Calculated properties

GaAlNP in R3m by PET-MAD-S 1.6 (machine-learned potential) → elastic constant C44 45.99 GPa
CsRb4Ca2As3 in I4/mmm, no. 139 by PET-MAD-S 1.6+D3(BJ) (machine-learned potential) → elastic constant C44 11.80 GPa, highest zone-centre vibration of the computed cell 194.7 cm⁻¹, energy of mixing from Rb5Ca2As3 and Cs5Ca2As3 in the I4/mmm structure 3.161 meV/atom, Poisson's ratio (Hill average) 0.237, longitudinal speed of sound in a polycrystal 3.400 km/s, transverse speed of sound in a polycrystal 1.996 km/s
CoCu in P-6m2 by SevenNet-0 (machine-learned potential) → elastic constant C44 37.55 GPa
B4 magnesium monosulfide by DFT (PBEsol) → elastic constant C44 17.67 GPa, Poisson's ratio (Hill average) 0.361, longitudinal speed of sound in a polycrystal 6.283 km/s, transverse speed of sound in a polycrystal 2.930 km/s, elastic Debye temperature 347.8 K
SrPb2Ti3O9 in P4mm by MACE-MPA-0 (machine-learned potential) → elastic constant C44 30.32 GPa, Poisson's ratio (Hill average) 0.263
Ti5NbRu6 in I4/mmm, no. 139 by SevenNet-0 (machine-learned potential) → elastic constant C44 39.63 GPa, Poisson's ratio (Hill average) 0.404
RuPdSi4 in R-3m by PET-OMat-S (machine-learned potential) → elastic constant C44 20.52 GPa, Poisson's ratio (Hill average) 0.443, longitudinal speed of sound in a polycrystal 5.478 km/s, transverse speed of sound in a polycrystal 1.754 km/s, elastic Debye temperature 237.7 K
Sc2VN3 in P-3m1, no. 164 by PET-MAD-S 1.6 (machine-learned potential) → elastic constant C44 180.2 GPa, Poisson's ratio (Hill average) 0.219, longitudinal speed of sound in a polycrystal 9.718 km/s, transverse speed of sound in a polycrystal 5.830 km/s, elastic Debye temperature 885.7 K
TiMoC in P3m1, no. 156 by PET-OMat-S (machine-learned potential) → elastic constant C44 65.48 GPa
Ca3Ag3As2P in P-62m, no. 189 by SevenNet-0 (machine-learned potential) → elastic constant C44 22.11 GPa, highest zone-centre vibration of the computed cell 187.7 cm⁻¹, energy of mixing from CaAgAs and CaAgP in the P-62m structure 7.196 meV/atom, Poisson's ratio (Hill average) 0.330, longitudinal speed of sound in a polycrystal 4.006 km/s, transverse speed of sound in a polycrystal 2.017 km/s
ordered InAs0.5P0.5 in P3m1, no. 156 by GFN1-xTB (tight binding) → elastic constant C44 14.96 GPa, Poisson's ratio (Hill average) 0.354, longitudinal speed of sound in a polycrystal 4.115 km/s, transverse speed of sound in a polycrystal 1.954 km/s, elastic Debye temperature 217.5 K
MgHg2ZnTe4 in I-4, no. 82 by PET-OMat-S (machine-learned potential) → elastic constant C44 21.32 GPa, highest zone-centre vibration of the computed cell 242.4 cm⁻¹
BiSbSTe2 in R3m, no. 160 by PET-OMAD-S+D3(BJ) (machine-learned potential) → elastic constant C44 34.65 GPa, Poisson's ratio (Hill average) 0.292
CrTaC2 in P-6, no. 174 by PET-OMat-S (machine-learned potential) → elastic constant C44 125.6 GPa, highest zone-centre vibration of the computed cell 764.2 cm⁻¹, Poisson's ratio (Hill average) 0.347, longitudinal speed of sound in a polycrystal 6.515 km/s, transverse speed of sound in a polycrystal 3.152 km/s, elastic Debye temperature 480.4 K
CdI2-type hafnium(IV) selenide by PBE+D3(BJ) → elastic constant C44 14.31 GPa, Poisson's ratio (Hill average) 0.205
ordered AlAs0.5Sb0.5 in R3m, no. 160 by PET-OMat-S (machine-learned potential) → elastic constant C44 29.02 GPa, Poisson's ratio (Hill average) 0.260, Vickers hardness (empirical estimate) 4.902 GPa, longitudinal speed of sound in a polycrystal 5.080 km/s, transverse speed of sound in a polycrystal 2.892 km/s, elastic Debye temperature 319.8 K
Be3La2As4 in P-6m2 by PET-MAD-S 1.6 (machine-learned potential) → elastic constant C44 17.56 GPa, highest zone-centre vibration of the computed cell 638.6 cm⁻¹
Y2CSe in R-3m, no. 166 by MACE-MPA-0 (machine-learned potential) → elastic constant C44 71.97 GPa
SbNbN2Cl2 in R3m by PBE+D3(BJ) → elastic constant C44 9.46 GPa, Poisson's ratio (Hill average) 0.333
BiGaO3 in R32, no. 155 by MACE-MPA-0+D3(BJ) (machine-learned potential) → elastic constant C44 31.09 GPa, highest zone-centre vibration of the computed cell 567.6 cm⁻¹
FePd (iron palladium) in R-3m, no. 166 by EAM (force field) → elastic constant C44 46.02 GPa, Poisson's ratio (Hill average) 0.361, longitudinal speed of sound in a polycrystal 4.888 km/s, transverse speed of sound in a polycrystal 2.282 km/s, elastic Debye temperature 323.1 K
Hf3Se5S in P31m, no. 157 by MACE-MPA-0+D3(BJ) (machine-learned potential) → elastic constant C44 14.39 GPa, Poisson's ratio (Hill average) 0.193
Mg3SeO6 in R-3, no. 148 by MACE-MPA-0 (machine-learned potential) → elastic constant C44 75.62 GPa, highest zone-centre vibration of the computed cell 688.1 cm⁻¹, Poisson's ratio (Hill average) 0.263, longitudinal speed of sound in a polycrystal 7.760 km/s, transverse speed of sound in a polycrystal 4.402 km/s, elastic Debye temperature 662.8 K
InGa2Al2Sb5 in R3m by PET-OMAD-S (machine-learned potential) → elastic constant C44 21.99 GPa
ordered Hg0.8Zn0.2Se in R3m, no. 160 by PET-OMat-S (machine-learned potential) → elastic constant C44 14.20 GPa, Poisson's ratio (Hill average) 0.336, longitudinal speed of sound in a polycrystal 2.991 km/s, transverse speed of sound in a polycrystal 1.486 km/s, elastic Debye temperature 161.0 K
MnFeNi in P3m1 by MEAM (force field) → elastic constant C44 43.63 GPa, Poisson's ratio (Hill average) 0.349
chalcopyrite magnesium germanium diphosphide by PET-OMat-S (machine-learned potential) → elastic constant C44 45.63 GPa, Poisson's ratio (Hill average) 0.276, longitudinal speed of sound in a polycrystal 6.066 km/s, transverse speed of sound in a polycrystal 3.376 km/s, elastic Debye temperature 396.0 K
Pt3NiAl6 in P3m1, no. 156 by PET-OMat-S (machine-learned potential) → elastic constant C44 78.45 GPa
WMoC in P3m1, no. 156 by PET-MAD-S 1.6 (machine-learned potential) → elastic constant C44 114.3 GPa, Poisson's ratio (Hill average) 0.310, longitudinal speed of sound in a polycrystal 5.934 km/s, transverse speed of sound in a polycrystal 3.113 km/s, elastic Debye temperature 446.9 K
HfTiN2 in P-6m2 by SevenNet-0 (machine-learned potential) → elastic constant C44 113.2 GPa, Poisson's ratio (Hill average) 0.311, longitudinal speed of sound in a polycrystal 6.673 km/s, transverse speed of sound in a polycrystal 3.491 km/s, elastic Debye temperature 527.4 K
BaSrHf2O6 in I-42m, no. 121 by DFT (PBE) → elastic constant C44 95.28 GPa, Poisson's ratio (Hill average) 0.231, longitudinal speed of sound in a polycrystal 6.028 km/s, transverse speed of sound in a polycrystal 3.566 km/s, elastic Debye temperature 483.9 K
NbMoN2 in P-6m2, no. 187 by PET-OMAD-S (machine-learned potential) → elastic constant C44 182.4 GPa